DFT results

DFT-PBEsol predicts that a neutral C interstitial in LaCoC [P42/mmc] (24-atom cell) has a density of states within about 0.4 eV of the Fermi level of 0.623 states/eV per atom.
r2SCAN+rVV10 predicts that Mo6C5 [C2/m] has a density of states within about 0.4 eV of the Fermi level of 0.573 states/eV per atom.
GFN1-xTB (tight binding) predicts that Ge7C [Pmm2] has a density of states within about 0.4 eV of the Fermi level of 0.080 states/eV per atom.
SCAN+rVV10 predicts that a neutral Te vacancy (site 5 of 7) in HfZr3SeTe7 [Pm] (24-atom cell) has a density of states within about 0.4 eV of the Fermi level of 0.402 states/eV per atom.
rev-vdW-DF2 gives Br substituting for As (6-fold site) in WAs2 [C2/m] (8.33% Br) a density of states within about 0.4 eV of the Fermi level of 0.490 states/eV per atom.
BEEF-vdW predicts that a bismuth substitutional on tin in MnCo2Sn [Fm-3m, #225] (1 in 8) has a density of states within about 0.4 eV of the Fermi level of 0.415 states/eV per atom, a spin polarisation near the Fermi level of 46.44 % and a largest spin moment on one atom of 3.256 μB.
DFT-PBEsol predicts that Ru substituting for Co (site 1 of 2) in Sc5Co4Ni [P4/mmm] (1 in 16) has a density of states within about 0.4 eV of the Fermi level of 0.557 states/eV per atom, a spin polarisation near the Fermi level of 8.68 %, a net spin moment of the cell of 3.236 μB and a largest spin moment on one atom of 0.482 μB.
MS1 gives a neutral carbon-site vacancy in TiCrC2 [P6_3/mmc, #194] (32-atom cell) a density of states within about 0.4 eV of the Fermi level of 0.355 states/eV per atom.
DFT-HSE06 gives a zirconium substitutional on scandium in ScGe2 [C2/c, #15] (1 in 10) a density of states within about 0.4 eV of the Fermi level of 0.305 states/eV per atom.
GAM gives Ta5Nb3N12 [Pm, #6] (remark: doubtful: the cells may differ in a second way, such as a distortion that only some of them made, so their differences needn't come from the stated change) a density of states within about 0.4 eV of the Fermi level of 0.255 states/eV per atom.
DFT (LDA) gives a chromium substitutional on platinum (next to 6 Se) in Pt4S4Se3Te [P3m1, #156] (1 in 12) a density of states within about 0.4 eV of the Fermi level of 0.248 states/eV per atom, a spin polarisation near the Fermi level of 9.43 %, a net spin moment of the cell of 2.793 μB and a largest spin moment on one atom of 2.986 μB.
DFT-PBEsol gives a neutral iridium-site vacancy in Ir2Zn2B [P4/mbm, #127] (40-atom cell) a density of states within about 0.4 eV of the Fermi level of 0.322 states/eV per atom.
SOGGA11 gives a titanium substitutional on tantalum (next to 2 Mo, 2 Ta and 4 W) in Ta3W3Mo2 [Amm2, #38] (1 in 12) a density of states within about 0.4 eV of the Fermi level of 0.639 states/eV per atom.
GAM gives a gallium substitutional on aluminum in TiW2AlC2 [P6_3/mmc, #194] (1 in 8) a density of states within about 0.4 eV of the Fermi level of 0.433 states/eV per atom.
DFT-r2SCAN gives Ba substituting for Sr in Sr2Au3Zn4Sn [P-4m2] (12.5% Ba) a density of states within about 0.4 eV of the Fermi level of 0.423 states/eV per atom.
LDA (VWN) predicts that HfZrO [P3m1, #156] has a density of states within about 0.4 eV of the Fermi level of 0.324 states/eV per atom.